DFT results

a-Al2O3/a-InGaZn4O7 stack, O atom (bonded to 2 Al at 1.79 to 1.83 Å and 1 Zn at 2.11 Å; 4.1 Å from the defect's centre; 0.6 Å into the amorphous Al2O3 from the interface) at an O vacancy with 2 N in place of 2 O beside it (charge +2; 1.2 Å into the amorphous Al2O3 from the interface) in a stack; HSE06 hybrid DFT (remark: one small model of the interface; includes a wider rearrangement of the stack); IAO-derived net atomic charge q(O) in the ground state -1.05 e
a-HfO2/a-Al2O3 stack, O atom (bonded to 3 Hf at 2.05 to 2.14 Å; 3.8 Å from the defect's centre; 4.1 Å into the amorphous HfO2 from the interface) at interstitial H (charge -1; 4.2 Å into the amorphous HfO2 from the interface) in a stack; HSE06 hybrid DFT (remark: one small model of the interface; includes a wider rearrangement of the stack); IAO-derived net atomic charge q(O) in the ground state -0.76 e
SiO2 on Si(001) under 1.5% biaxial tension, O atom (bonded to 1 H at 0.96 Å and 1 Si at 1.61 Å with an angle of 121°; 5.3 Å into the amorphous SiO2 from the interface) in a stack; HSE06 hybrid DFT (remark: one small model of the interface); IAO-derived net atomic charge q(O) in the ground state -0.86 e
lanthanum-doped HfO2/SiO2 on (001) silicon, O atom (bonded to 2 Si at 1.66 Å and 1 La at 2.98 Å; 2.8 Å into the amorphous SiO2 from the Si/SiO2 interface at the channel's upper face) in a stack; HSE06 hybrid DFT (remark: one small model of the interface); IAO-derived net atomic charge q(O) in the ground state -0.92 e
a-ZrO2/a-Al2O3 stack, O atom (bonded to 2 Al at 1.87 to 1.89 Å and 2 Zr at 2.19 to 2.21 Å; 0.4 Å into the amorphous ZrO2 from the interface) in a stack; HSE06 hybrid DFT (remark: one small model of the interface); IAO-derived net atomic charge q(O) in the ground state -0.85 e
m-HfO2(001)/a-SiO2 heterostructure, O atom (bonded to 1 Si at 1.62 Å and 1 Hf at 1.98 Å with an angle of 139°; bonded to the added Hf; 2.4 Å into the amorphous SiO2 from the interface) at interstitial Hf (charge 0; 1.1 Å into the amorphous SiO2 from the interface) in a stack; HSE06 hybrid DFT (remark: one small model of the interface; includes a wider rearrangement of the stack; atoms move off their sites); IAO-derived net atomic charge q(O) in the ground state -0.81 e